compound & symmetry & system & theory & average DOS within approximately ±0.4 eV of the Fermi level [states/eV per atom] & spin polarization P close to the Fermi level [%] & M$_{tot}$ per cell [μB] & maximum spin magnetic moment on a single atom [μB] \\
\hline
TiCo$_2$Pt & P4$_2$/mmc & Ti-site Zr, 1 in 8 & v2-sregTM & 0.699 & -56.61 & 13.95 & 1.181 \\
Fe$_3$Ni & P2/m & Fe-site Co (8-fold site), 16.7% Co & DFT (LDA) & 1.122 & -39.45 & 15.71 & 2.526 \\